| formula | symmetry | system | theory | energy difference ΔE with respect to the unstrained lattice [meV per atom] | τ_shear [GPa] |
|---|---|---|---|---|---|
| In2GaAl2P5 | I-4m2 | +1.5% shear strain between [110] and [001] | MACE-MPA-0 (machine-learned potential) | 0.811 | 0.753 |